Within PBE0-D3(BJ) on r²SCAN+rVV10 geometries, the reaction Si-O + HBr → Si-Br + H-O of one molecule with one Si-O bond in bond-switching model of amorphous SiO2 at normal density (at one 1.64 Å bond picked for a low transition state, with the attacked Si bonded to 4 O, and the leaving O to 2 Si at an angle of 113° to the bond) (remark: the glass is a bond-switching model) is found to have a calculated Γ-point band gap of the cell before the molecule is introduced of 8.31 eV, a calculated zone-centre energy gap of the cell before the neighbouring molecule reacts of 7.09 eV and a calculated E_g (supercell, Γ, product state) of 7.61 eV. The reaction Si-O + HBr → Si-Br + H-O of one molecule with one Si-O bond in Hf2Si2O5N2 with an amorphous structure (at one 1.6 Å bond picked for a low transition state and for a low product, with the attacked Si bonded to 3 O and 1 N, and the leaving O to 1 Si and 1 Hf at an angle of 137° to the bond) was studied in r²SCAN+rVV10 (remark: a learned potential made the glass; the highest of 2 saddles; the attacked bond doesn't fully break), where its calculated supercell bandgap at the Γ point in the transition state equals 3.23 eV. The reaction Si-C + HBr → Si-Br + H-C of one molecule with one Si-C bond in amorphous SiOCN with 11 at.% H (Si40O40N18C10H14 model) (at one 1.84 Å bond picked as typical, with the attacked Si bonded to 1 O and 3 C, and the leaving C to 2 H and 2 Si at angles of 105°, 109° and 114° to the bond) was studied in PBE0-D3(BJ) on r²SCAN+rVV10 geometries (remark: the glass is a bond-switching model; the highest of 2 saddles; a higher saddle may lie on the way), where its calculated supercell bandgap at the Γ point in the transition state equals 2.98 eV. The reaction Ga-O + HBr → Ga-Br + H-O of one molecule with one Ga-O bond in Ga2O3 with an amorphous structure (at one 1.96 Å bond picked for a low transition state, with the attacked Ga bonded to 5 O, and the leaving O to 3 Ga at angles of 95° and 106° to the bond) was studied in PBE0-D3(BJ) on r²SCAN+rVV10 geometries (remark: a learned potential made the glass), where its calculated Γ-point band gap of the cell before the molecule is introduced equals 4.38 eV. The reaction La-O + NH3 → La-NH2 + H-O of one molecule with one La-O bond in La2Si2O7 with an amorphous structure (at one 2.68 Å bond picked as typical, with the attacked La bonded to 7 O, and the leaving O to 1 Si and 3 La at angles of 88°, 102° and 105° to the bond) was studied in r²SCAN+rVV10 (remark: a learned potential made the glass; a higher saddle may lie on the way), where its calculated supercell bandgap at the Γ point in the transition state equals 4.56 eV. The reaction W-O + H2 → W-H + H-O of one molecule with one W-O bond in WO3 with an amorphous structure (at one 2.02 Å bond picked as typical, with the attacked W bonded to 5 O, and the leaving O to 2 W at an angle of 170° to the bond) was studied in PBE0-D3(BJ) on r²SCAN+rVV10 geometries (remark: a learned potential made the glass; its cells are open ones, with large voids; reducing the cations instead may be far more favourable; the attacked bond doesn't fully break), where its calculated supercell bandgap at the Γ point in the transition state equals 3.21 eV and its calculated E_g (supercell, Γ, product state) equals 4.17 eV. Within PBE0-D3(BJ) on r²SCAN+rVV10 geometries, the reaction Ti-O + NH3 → Ti-NH2 + H-O of one molecule with one Ti-O bond in SrTiO3 with an amorphous structure (at one 1.77 Å bond picked for a low transition state, with the attacked Ti bonded to 5 O, and the leaving O to 1 Ti and 3 Sr at angles of 91°, 100° and 147° to the bond) (remark: a learned potential made the glass) is found to have a calculated Γ-point band gap of the cell before the molecule is introduced of 5.65 eV and a calculated zone-centre energy gap of the cell before the neighbouring molecule reacts of 5.49 eV. Within PBE0-D3(BJ) on r²SCAN+rVV10 geometries, the reaction Ge-Ge + HCl → Ge-Cl + H-Ge of one molecule with one Ge-Ge bond in amorphous GeSe (at one 2.59 Å bond picked for a low product, with the attacked Ge bonded to 2 Se and 1 Ge, and the leaving Ge to 3 Se and 1 Ge at angles of 107°, 116° and 122° to the bond) (remark: a learned potential made the glass; the molecule splits at another bond first) is found to have a calculated E_g (supercell, Γ, product state) of 1.96 eV.